Relaxed structures from a DFT study of S on Te's site at the Te core of the 30° Shockley partial in ZnTe (F-43m)

They can include metastable forms and reference structures, such as a clean host or a free molecule. Learned potentials proposed many of the starting structures, and made any amorphous part.

The defect in the dipole's cell (STe287Zn288, charge +3, net moment 1 μB), relaxed in r2SCAN:
576
Lattice="23.1802 -21.2111 1.0321 21.8721 21.2111 -1.1864 0 0 17.2967" pbc="T T T"
Zn 14.389 10.996 -0.455
Zn 29.383 11.058 -0.52
Te 29.378 13.694 -0.474
Te 16.906 6.566 -0.394
Zn 19.414 7.465 -0.352
Zn 26.924 7.524 -0.41
Te 19.405 10.117 -0.382
Te 26.903 10.162 -0.427
Zn 21.904 11.013 -0.375
Te 14.422 13.66 -0.444
Zn 16.935 14.534 -0.364
Zn 24.422 14.563 -0.377
Zn 24.519 3.98 -0.268
Te 24.448 6.62 -0.349
Te 21.928 13.664 -0.349
Te 24.477 17.211 -0.3
Zn 19.518 18.092 -0.256
Te 27.233 -0.453 -0.062
Zn 22.251 0.441 -0.086
Zn 29.669 0.502 -0.079
Zn 19.926 -3.107 0.106
Zn 27.434 -3.105 0.144
Zn 14.825 0.443 0.127
Te 17.447 -4.009 0.168
Te 15.018 -7.544 0.347
Te 32.588 -3.911 0.275
Zn 32.568 -6.603 0.368
Zn 12.464 -3.278 0.538
Zn 9.99 -6.66 0.622
Zn 35.131 -3.139 0.65
Te 9.966 -4.013 0.74
Te 40.18 -4.019 0.748
Zn 5.091 -3.089 0.828
Te 42.855 -0.461 0.918
Te 35.374 -0.451 0.95
Te 5.273 -0.441 0.99
Zn 40.385 0.449 0.967
Zn 2.792 0.468 1.054
Te 12.39 -0.644 1.2
Zn 9.925 0.424 1.157
Te 40.561 3.094 1.18
Zn 5.499 3.978 1.28
Zn 35.693 4.094 1.332
Te 10.502 3.019 1.407
Te 35.673 6.707 1.408
Zn 33.175 0.728 1.538
Zn 8.077 7.505 1.458
Te 33.182 3.287 1.596
Zn 30.647 7.57 1.612
Te 30.64 10.192 1.625
Zn 13.086 3.849 1.683
Te 13.105 6.522 1.653
Te 28.185 6.645 1.747
Zn 15.621 7.43 1.749
Te 15.637 10.094 1.715
Zn 25.657 11.049 1.743
Zn 28.164 14.603 1.703
Zn 28.225 4.013 1.821
Te 20.696 6.609 1.817
Zn 23.188 7.503 1.809
Te 23.167 10.148 1.785
Zn 18.144 10.988 1.774
Te 18.178 13.647 1.797
Te 25.675 13.697 1.774
Zn 20.682 14.542 1.818
Te 18.285 3.067 1.865
Te 25.777 3.085 1.904
Zn 20.777 3.968 1.896
Te 20.749 17.196 1.896
Zn 23.252 18.104 1.877
Te 23.498 -0.453 2.103
Te 30.969 -0.44 2.111
Zn 18.617 0.449 2.094
Zn 25.967 0.447 2.083
Te 16.174 -0.521 2.175
Te 26.158 -18.1 2.276
Zn 21.191 -17.211 2.311
Te 21.179 -3.982 2.28
Te 28.734 -3.965 2.335
Zn 23.668 -3.098 2.263
Te 21.251 -14.567 2.391
Te 28.748 -14.581 2.397
Zn 23.753 -13.678 2.37
Te 23.774 -11.028 2.395
Zn 18.785 -10.155 2.438
Zn 26.278 -10.153 2.411
Te 18.755 -7.512 2.422
Te 26.269 -7.497 2.378
Zn 21.248 -6.63 2.366
Zn 28.774 -6.632 2.428
Zn 16.242 -3.178 2.354
Zn 31.245 -3.117 2.385
Zn 16.307 -13.659 2.479
Te 16.287 -11.028 2.519
Te 31.293 -11.046 2.492
Zn 33.805 -10.183 2.601
Te 33.827 -7.505 2.555
Zn 13.792 -6.825 2.563
Te 13.82 -4.204 2.552
Zn 11.27 -10.187 2.684
Te 11.267 -7.559 2.729
Zn 36.348 -6.671 2.743
Te 36.404 -3.999 2.815
Zn 38.941 -3.131 2.913
Zn 8.767 -2.9 2.892
Te 6.331 -3.952 2.973
S 8.801 -0.478 3.014
Te 39.11 -0.467 3.11
Zn 6.601 0.4 3.147
Zn 36.676 0.503 3.137
Zn 44.116 0.452 3.094
Te 1.546 -0.453 3.2
Te 6.775 3.054 3.426
Zn 39.359 4.01 3.358
Te 36.853 3.125 3.468
Zn 9.288 3.967 3.57
Te 9.337 6.606 3.631
Zn 34.422 7.567 3.595
Te 11.879 10.117 3.748
Zn 31.886 4.122 3.779
Te 31.919 6.727 3.759
Zn 11.859 7.447 3.794
Zn 29.384 11.058 3.8
Te 29.386 13.693 3.842
Te 14.484 3.024 3.884
Te 16.918 6.584 3.925
Zn 26.924 7.523 3.913
Te 19.408 10.123 3.941
Te 26.903 10.161 3.895
Zn 14.388 10.99 3.867
Zn 21.907 11.016 3.948
Te 14.421 13.655 3.878
Zn 24.422 14.561 3.946
Te 12.476 -0.675 4.028
Te 29.486 3.122 3.989
Zn 16.994 3.942 3.999
Te 24.447 6.619 3.974
Zn 19.423 7.475 3.97
Te 21.927 13.665 3.974
Zn 16.934 14.53 3.959
Te 24.475 17.209 4.027
Te 22.042 3.079 4.077
Zn 24.517 3.98 4.056
Zn 19.516 18.089 4.067
Zn 29.671 0.503 4.249
Te 19.788 -0.46 4.293
Te 27.236 -0.452 4.268
Zn 14.916 0.448 4.258
Zn 22.258 0.444 4.261
Zn 24.925 -17.21 4.449
Te 24.938 -3.974 4.444
Zn 19.941 -3.105 4.444
Te 22.418 -18.111 4.464
Te 24.995 -14.563 4.528
Te 22.501 -7.501 4.534
Zn 25 -6.627 4.53
Te 17.466 -4.012 4.532
Zn 27.434 -3.102 4.471
Te 17.519 -14.564 4.63
Zn 20.019 -13.677 4.563
Zn 27.507 -13.69 4.56
Te 20.023 -11.033 4.597
Te 27.536 -11.033 4.578
Zn 22.522 -10.151 4.558
Te 30.057 -7.495 4.607
Zn 17.511 -6.658 4.597
Te 32.586 -3.915 4.599
Zn 12.518 -3.321 4.649
Zn 15.046 -10.201 4.715
Zn 30.047 -10.167 4.652
Te 15.034 -7.574 4.739
Zn 32.566 -6.608 4.693
Te 12.533 -11.02 4.834
Zn 10.003 -6.665 4.887
Te 10.004 -4.019 4.93
Zn 10.009 0.328 4.9
Zn 35.128 -3.141 4.974
Te 40.179 -4.022 5.07
Zn 5.091 -3.102 5.159
Te 42.848 -0.464 5.235
Te 5.307 -0.456 5.298
Te 35.372 -0.452 5.276
Zn 40.38 0.45 5.287
Zn 2.808 0.461 5.367
Te 40.559 3.095 5.506
Zn 5.528 3.959 5.595
Te 10.585 2.906 5.655
Zn 35.692 4.094 5.659
Te 35.673 6.706 5.736
Zn 8.103 7.458 5.814
Zn 33.175 0.727 5.869
Te 33.182 3.287 5.923
Zn 30.65 7.58 5.935
Te 30.645 10.204 5.948
Zn 13.127 3.831 5.992
Te 13.117 6.512 5.97
Te 15.639 10.094 6.038
Zn 28.143 14.557 6.028
Zn 28.225 4.018 6.145
Te 20.692 6.602 6.14
Te 28.188 6.65 6.071
Zn 15.626 7.43 6.073
Zn 23.183 7.493 6.133
Te 23.159 10.137 6.108
Zn 18.145 10.99 6.1
Zn 25.648 11.029 6.067
Te 18.178 13.647 6.121
Te 25.656 13.672 6.097
Zn 20.682 14.542 6.142
Te 18.27 3.068 6.192
Te 25.777 3.088 6.229
Zn 20.767 3.959 6.222
Te 20.746 17.195 6.219
Zn 23.247 18.104 6.203
Te 23.505 -0.452 6.44
Te 30.968 -0.44 6.439
Zn 18.488 0.437 6.414
Zn 25.972 0.451 6.414
Te 16.004 -0.48 6.472
Te 26.178 -18.108 6.6
Zn 21.189 -17.211 6.635
Te 21.183 -3.98 6.619
Zn 23.67 -3.098 6.595
Te 21.248 -14.566 6.716
Te 28.76 -14.597 6.717
Zn 23.749 -13.676 6.691
Te 23.771 -11.027 6.72
Zn 26.274 -10.151 6.731
Te 26.267 -7.495 6.702
Zn 21.249 -6.628 6.697
Zn 28.773 -6.63 6.749
Te 28.733 -3.964 6.66
Zn 16.178 -3.13 6.664
Zn 31.244 -3.118 6.71
Zn 16.309 -13.667 6.815
Te 31.302 -11.08 6.825
Zn 18.786 -10.152 6.77
Te 18.758 -7.51 6.762
Te 16.294 -11.039 6.868
Zn 33.804 -10.19 6.924
Te 33.826 -7.511 6.877
Zn 13.749 -6.673 6.878
Te 13.714 -4.034 6.856
Zn 11.268 -10.139 7.006
Te 11.247 -7.503 7.049
Zn 36.347 -6.674 7.065
Te 36.404 -4.001 7.138
Zn 8.798 -3.162 7.142
Zn 38.941 -3.132 7.236
Te 9.014 -0.559 7.157
Te 6.306 -4.017 7.292
Te 39.111 -0.468 7.433
Zn 44.108 0.452 7.405
Te 1.536 -0.452 7.503
Zn 6.548 0.45 7.488
Zn 36.678 0.503 7.462
Zn 39.359 4.011 7.686
Te 6.792 3.069 7.764
Te 36.853 3.127 7.794
Zn 9.377 3.776 7.883
Zn 34.42 7.582 7.916
Te 9.373 6.486 7.96
Zn 31.885 4.128 8.103
Te 31.919 6.734 8.083
Zn 11.861 7.435 8.11
Te 11.879 10.108 8.068
Zn 29.381 11.05 8.127
Te 14.457 3.039 8.227
Te 16.919 6.584 8.25
Zn 26.922 7.518 8.238
Te 26.9 10.154 8.221
Zn 14.387 10.99 8.189
Te 14.421 13.656 8.201
Te 29.379 13.68 8.173
Te 29.486 3.124 8.314
Zn 16.97 3.936 8.326
Te 24.444 6.615 8.298
Zn 19.423 7.473 8.293
Te 19.409 10.123 8.265
Zn 21.907 11.014 8.273
Te 21.926 13.664 8.299
Zn 16.934 14.533 8.282
Zn 24.42 14.56 8.271
Te 24.475 17.208 8.348
Te 22.035 3.078 8.401
Zn 24.511 3.976 8.38
Zn 19.517 18.09 8.391
Te 12.199 -0.568 8.504
Te 19.741 -0.455 8.591
Te 27.235 -0.451 8.598
Zn 14.672 0.419 8.581
Zn 22.221 0.44 8.575
Zn 29.67 0.505 8.576
Te 22.418 -18.112 8.782
Zn 24.926 -17.211 8.764
Te 24.995 -14.564 8.844
Te 17.422 -3.982 8.841
Te 24.938 -3.973 8.774
Zn 19.906 -3.098 8.763
Zn 27.434 -3.102 8.798
Zn 20.019 -13.675 8.89
Zn 27.503 -13.686 8.865
Te 20.024 -11.03 8.928
Te 27.536 -11.03 8.892
Zn 22.522 -10.149 8.885
Te 22.501 -7.499 8.864
Te 30.058 -7.49 8.924
Zn 17.489 -6.629 8.917
Zn 25 -6.626 8.856
Te 32.588 -3.915 8.922
Te 17.521 -14.563 8.965
Zn 15.031 -10.153 9.03
Zn 30.047 -10.158 8.961
Te 15.002 -7.517 9.037
Zn 32.569 -6.608 9.014
Zn 12.42 -3.119 9.023
Te 12.527 -11.002 9.15
Zn 9.991 -6.657 9.246
Te 9.964 -4.028 9.327
Zn 35.13 -3.142 9.297
Te 40.179 -4.02 9.394
Zn 5.095 -3.104 9.479
Te 35.374 -0.452 9.6
Te 42.855 -0.463 9.558
Te 5.255 -0.45 9.602
Zn 40.385 0.446 9.61
Zn 2.777 0.467 9.672
Te 40.563 3.09 9.827
Zn 5.508 3.998 9.909
Zn 35.693 4.104 9.982
Te 35.671 6.719 10.058
Zn 8.103 7.475 10.076
Zn 33.179 0.733 10.189
Te 10.68 2.999 10.159
Te 33.183 3.293 10.246
Zn 13.163 3.937 10.348
Te 13.15 6.589 10.304
Zn 30.648 7.578 10.262
Te 30.643 10.201 10.276
Zn 28.143 14.568 10.349
Te 28.185 6.647 10.396
Zn 15.657 7.47 10.398
Te 15.653 10.125 10.363
Te 23.161 10.139 10.433
Zn 18.158 11.006 10.423
Zn 25.649 11.033 10.391
Te 18.184 13.66 10.445
Te 25.657 13.676 10.423
Te 18.265 3.075 10.516
Zn 20.761 3.961 10.546
Zn 28.22 4.015 10.47
Te 20.692 6.605 10.466
Zn 23.183 7.494 10.458
Zn 20.687 14.55 10.467
Te 20.751 17.202 10.543
Zn 23.254 18.111 10.527
Te 25.77 3.085 10.554
Zn 11.102 0.377 10.659
Zn 18.458 0.439 10.72
Zn 25.949 0.448 10.736
Te 15.969 -0.457 10.767
Te 23.475 -0.451 10.759
Te 30.974 -0.438 10.762
Te 26.169 -18.101 10.918
Te 21.159 -3.972 10.939
Zn 23.652 -3.096 10.917
Zn 21.192 -17.213 10.955
Te 21.254 -14.569 11.037
Te 28.755 -14.567 11.026
Zn 23.755 -13.678 11.012
Te 23.777 -11.029 11.04
Zn 26.28 -10.152 11.05
Te 26.273 -7.497 11.023
Zn 21.236 -6.62 11.02
Te 28.738 -3.964 10.982
Zn 16.149 -3.096 10.988
Zn 31.249 -3.116 11.033
Zn 16.302 -13.639 11.138
Te 31.303 -11.067 11.125
Zn 18.777 -10.137 11.092
Te 18.739 -7.493 11.081
Zn 28.777 -6.63 11.07
Te 16.278 -11.004 11.187
Zn 33.809 -10.187 11.243
Te 33.829 -7.509 11.2
Zn 13.739 -6.646 11.203
Te 13.686 -4.01 11.16
Zn 11.268 -10.149 11.334
Te 11.252 -7.519 11.384
Zn 36.35 -6.672 11.389
Te 36.406 -3.999 11.462
Zn 8.771 -3.091 11.542
Te 6.298 -4.002 11.624
Zn 38.943 -3.131 11.561
Zn 44.114 0.45 11.732
Te 8.847 -0.457 11.79
Te 39.114 -0.467 11.757
Te 1.542 -0.445 11.836
Zn 6.425 0.522 11.782
Zn 36.68 0.504 11.783
Zn 39.361 4.01 12.003
Te 6.761 3.137 12.075
Te 36.855 3.127 12.113
Zn 9.322 3.983 12.2
Zn 34.423 7.586 12.244
Te 9.344 6.628 12.274
Zn 31.886 4.129 12.428
Te 31.921 6.736 12.408
Zn 11.867 7.467 12.441
Te 11.884 10.135 12.399
Te 26.903 10.158 12.546
Zn 14.395 11.002 12.518
Zn 29.383 11.059 12.452
Te 14.425 13.665 12.528
Te 29.385 13.693 12.495
Te 14.503 3.075 12.559
Te 29.487 3.125 12.637
Te 16.933 6.608 12.579
Te 24.443 6.615 12.624
Zn 19.434 7.487 12.621
Zn 26.92 7.52 12.563
Te 19.415 10.134 12.59
Zn 21.912 11.022 12.598
Te 21.929 13.67 12.624
Zn 16.938 14.537 12.609
Zn 24.422 14.568 12.596
Te 22.026 3.077 12.727
Zn 17 3.968 12.66
Zn 24.505 3.974 12.706
Te 24.476 17.216 12.676
Zn 19.52 18.094 12.716
Te 12.369 -0.471 12.948
Te 27.236 -0.452 12.911
Te 19.698 -0.449 12.921
Zn 22.191 0.437 12.899
Zn 29.671 0.505 12.895
Zn 14.796 0.47 12.95
Te 22.416 -18.112 13.106
Zn 24.92 -17.206 13.085
Te 24.938 -3.976 13.088
Zn 19.886 -3.09 13.087
Zn 27.434 -3.103 13.117
Te 24.998 -14.56 13.168
Zn 20.023 -13.677 13.208
Zn 27.506 -13.678 13.19
Te 20.028 -11.032 13.238
Te 27.538 -11.024 13.217
Zn 22.526 -10.151 13.203
Te 22.503 -7.502 13.177
Te 30.061 -7.49 13.246
Zn 17.477 -6.616 13.242
Zn 25.002 -6.629 13.175
Te 17.395 -3.968 13.165
Te 32.59 -3.913 13.246
Te 17.524 -14.564 13.273
Zn 30.051 -10.161 13.276
Zn 32.57 -6.607 13.337
Zn 12.43 -3.084 13.31
Zn 15.022 -10.12 13.361
Te 14.98 -7.475 13.378
Te 12.528 -10.997 13.483
Zn 10.004 -6.66 13.571
Zn 35.132 -3.14 13.622
Te 9.997 -4.025 13.656
Te 40.182 -4.016 13.719
Zn 5.093 -3.085 13.804
Te 35.376 -0.451 13.923
Te 42.857 -0.46 13.886
Zn 40.387 0.449 13.935
Te 5.247 -0.431 13.954
Zn 2.772 0.468 14.024
Zn 10.135 0.463 14.01
Te 40.562 3.094 14.15
Zn 5.485 4.012 14.23
Zn 35.694 4.095 14.303
Te 10.546 3.069 14.392
Te 35.675 6.707 14.377
Zn 8.082 7.514 14.424
Zn 33.177 0.728 14.512
Te 33.184 3.288 14.569
Zn 13.107 3.871 14.632
Te 13.122 6.544 14.631
Zn 30.651 7.585 14.586
Te 30.647 10.21 14.6
Te 28.188 6.651 14.72
Zn 15.633 7.445 14.724
Te 15.644 10.107 14.691
Zn 18.15 10.996 14.749
Zn 25.65 11.037 14.715
Te 25.662 13.681 14.746
Zn 28.147 14.578 14.671
Zn 28.224 4.019 14.793
Te 20.692 6.602 14.793
Zn 23.183 7.496 14.784
Te 23.162 10.14 14.758
Te 18.181 13.653 14.771
Zn 20.685 14.547 14.792
Te 18.266 3.068 14.851
Te 25.775 3.087 14.875
Zn 20.763 3.959 14.879
Te 20.748 17.199 14.869
Zn 23.248 18.11 14.852
Zn 25.962 0.449 15.05
Te 23.493 -0.454 15.061
Te 30.97 -0.44 15.083
Zn 18.448 0.433 15.087
Te 26.154 -18.096 15.244
Te 21.171 -3.98 15.243
Zn 23.661 -3.099 15.232
Te 15.949 -0.46 15.185
Zn 21.191 -17.211 15.279
Zn 23.756 -13.677 15.336
Te 26.272 -7.497 15.347
Zn 21.246 -6.628 15.334
Te 28.735 -3.965 15.304
Zn 16.153 -3.103 15.337
Te 21.254 -14.567 15.36
Te 28.746 -14.555 15.362
Zn 16.309 -13.659 15.449
Te 23.776 -11.028 15.364
Zn 26.28 -10.153 15.377
Zn 18.788 -10.15 15.406
Te 18.753 -7.507 15.384
Zn 28.776 -6.632 15.392
Zn 31.247 -3.117 15.356
Te 16.292 -11.028 15.484
Te 31.296 -11.037 15.462
Te 33.829 -7.499 15.527
Te 13.646 -3.911 15.542
Zn 33.807 -10.175 15.573
Zn 13.719 -6.58 15.55
Zn 11.272 -10.136 15.666
Te 11.249 -7.498 15.726
Zn 36.351 -6.667 15.716
Te 36.407 -3.996 15.788
Te 6.314 -3.991 15.945
Zn 8.81 -3.133 15.863
Zn 38.945 -3.128 15.886
Te 39.116 -0.465 16.082
Zn 6.491 0.471 16.126
Zn 36.681 0.503 16.109
Zn 44.11 0.453 16.064
Te 8.964 -0.482 16.153
Te 1.535 -0.446 16.178
Zn 39.362 4.01 16.329
Te 6.732 3.107 16.393
Te 36.855 3.126 16.439
Zn 9.259 3.967 16.523
Te 9.331 6.615 16.601
Zn 34.424 7.566 16.561
Zn 31.885 4.123 16.75
Te 31.919 6.729 16.73
Te 11.879 10.124 16.722
Zn 11.854 7.455 16.763
Te 14.424 2.997 16.887
Te 22.045 3.078 17.049
Te 29.485 3.122 16.96
Zn 16.955 3.917 16.98
Te 19.78 -0.463 17.221
Te 22.413 -18.109 17.433
Zn 24.918 -17.205 17.415
Te 24.937 -3.976 17.411
Te 24.993 -14.559 17.497
Zn 20.023 -13.678 17.533
Zn 27.501 -13.681 17.53
Te 27.535 -11.025 17.549
Zn 22.526 -10.152 17.528
Te 22.503 -7.502 17.501
Zn 25.002 -6.629 17.5
Te 17.523 -14.564 17.599
Te 20.027 -11.033 17.564
Zn 30.042 -10.148 17.613
Te 30.057 -7.481 17.575
Zn 17.505 -6.655 17.555
Zn 15.039 -10.179 17.654
Te 12.535 -11.02 17.797
